Q: What does r2SCAN+rVV10 give for the band of the antisymmetric C-H stretch of CH3 bonded to C (8 modes per cell) at the reacting site after the step O-SiMe3* + [AlMe2(OiPr)]2 → O-Al2Me3(OiPr)2* + SiMe4 (earlier: SiMe3(NMe2) binds at O-H and loses NMe2 as HNMe2) on α-cristobalite SiO2(101) with 4.9 single silanols per nm² (1.6 nm² cell) (remark: the product may have lower forms)?
A: The mean length of the stretching bonds is 1.093 Å and the Cartesian force constant between the bond's two atoms (along the bond) is 30.0 eV/Å².